Calculated properties

r²SCAN run on Li2TiSe3 (C2/m) finished: density = 4.32 g/cm3, decomposition energy ΔE_d (compound minus competing phases) = -1 meV/atom, atomisation energy per atom = 3.93 eV/atom